r²SCAN+rVV10 run on gallium sesquitelluride (Ga2Te3) [#20] finished: formation energy = -0.37 eV/atom [experiment: Ga2Te3 (α, F-43m): formation enthalpy = -239 kJ/mol]
DFT (r2SCAN) run on Ce8ON7 [#225], without spin polarization finished: formation energy = -1.87 eV/atom
DFT (r2SCAN) run on KSbTe2 [#166] finished: formation energy = -0.62 eV/atom
DFT (r2SCAN) run on Pd3Au7 [#8] finished: formation energy = -0.07 eV/atom
DFT (r2SCAN) run on Na2(NO2)(NO3) [C2], no spin finished: formation energy = -0.94 eV/atom
DFT (r2SCAN) run on Th3Pd20Ge6 [Fm-3m] finished: formation energy = -0.69 eV/atom
DFT (r2SCAN) run on Li2Y14SnSi15 [Pmm2], no spin finished: formation energy = -0.81 eV/atom
DFT (r2SCAN) run on Ga16As15N [#217] finished: formation energy = -0.42 eV/atom
DFT (r2SCAN) run on CdSiN2 [#33] finished: formation energy = -0.73 eV/atom
DFT (r2SCAN) run on Sr3LaAlNb4SiO14 [P21] finished: formation energy = -3.10 eV/atom
DFT (r2SCAN) run on CuInPb2 [#63] finished: formation energy = 0.04 eV/atom
DFT (r2SCAN) run on B2 FeCo [Pm-3m] finished: formation energy = -0.22 eV/atom